r²SCAN run on Mo12Ir3Bi5O48 (P1, #1) finished: formation energy from the elements = -1.80 eV/atom
r²SCAN+rVV10 run on (121) PtSr2O3 surface (Imm2, #44) (remark: may be polar) finished: surface energy γ = 1.18 J/m²